Computed values

Calculations on the reaction cyclo[C(CHCH)CHCHCHCHCH]* → cyclo[C(CHC)CHCHCHCHCH]* + H* on Ru(0001) with harmonic transition-state theory on optB88-vdW//rev-vdW-DF2 (remark: the same calculation in rev-vdW-DF2 missed its lab check on barriers) yield a log10 of the forward rate constant in s⁻¹ (200 °C) of 9.9, a log10 of the forward rate constant in s⁻¹ (300 °C) of 10.5, a log10 of the forward rate constant in s⁻¹ (400 °C) of 10.9 and a log10 of the backward rate constant in s⁻¹ (300 °C, per site at unit coverages) of 7.9.

Calculations on CH* → C* + H* on O-precovered Mo(110) (10.7 O atoms/nm²) (periodic surface cell of 1.12 square nanometres) with harmonic transition-state theory on rev-vdW-DF2 (remark: this method missed its lab check on clean surfaces' barriers; the layer has a lower arrangement that the search missed; the layer rearranges into a higher form than its reference, and a lower one may exist) yield a log10 of the forward rate constant in s⁻¹ (200 °C) of 3.8, a log10 of the forward rate constant in s⁻¹ (300 °C) of 5.4 and a log10 of the forward rate constant in s⁻¹ (400 °C) of 6.6.

Calculations on *CH2C(O)CCHCHC → *CHC(O)CCHCHC + *H over Rh(211) with harmonic transition-state theory on optB88-vdW//rev-vdW-DF2 (remark: the same calculation in rev-vdW-DF2 missed its lab check on barriers) yield a log10 of the forward rate constant in s⁻¹ (200 °C) of 4.4, a log10 of the forward rate constant in s⁻¹ (300 °C) of 6.0, a log10 of the forward rate constant in s⁻¹ (400 °C) of 7.0 and a log10 of the backward rate constant in s⁻¹ (300 °C, per site at unit coverages) of 5.8.